formula	symmetry	system	method	computed band gap [eV]
Li2MnV3O8	R3m	at 8 GPa	PW91	0.29
TiTaNbCo9	P4mm	-	PW91	0.00
VCo2NiSi2	P2_1/m	+1% uniaxial strain along [001], other dimensions held	revPBE	0.00
Bi2OSe2	P4/nmm	-	DFT-PBE	0.74